According to r²SCAN, the tantalum interstitial in monoclinic ScAl7N8 (scandium aluminum nitride) (space group #8) (ordered alloy) (remark: the spin is unsure; a lower state may be missing) has a local moment on the Ta atom (charge +3, in its PAW sphere) of 1.07 μB, a local moment on the Ta atom (charge 0, in its PAW sphere) of 0.34 μB and a local moment on the Ta atom (charge -2, in its PAW sphere) of 0.37 μB.